Calculated properties

Compound  Symmetry  Functional  Remark  Formation energy [eV per atom]
monoclinic Ni5Pt3Al2  Pm, No. 6  PBEsol  -  -0.43
rhombohedral Hg4SSe2Te  R3m, No. 160  rev-vdW-DF2  -  -0.13
monoclinic CuPb2As3  Cc, No. 9  PET-MAD-S 1.6 (machine-learned potential)  -  0.07
trigonal SnNbS3Se  P3m1, No. 156  rVV10  -  -0.70
NbSnS2Se2  P-3m1  HSE06  doubtful: it includes the strain energy of another functional's geometry  -0.63
Nb3Ru  Fm-3m  RPA@r2SCAN  -  -0.22
orthorhombic Al4NP2Bi  Pmm2, No. 25  N12  doubtful: it relaxed to a cell whose proportions differ from the given one's by over 8%  -0.22
monoclinic Rb2CaPbO4  P2/m, No. 10  optB88-vdW  -  -1.99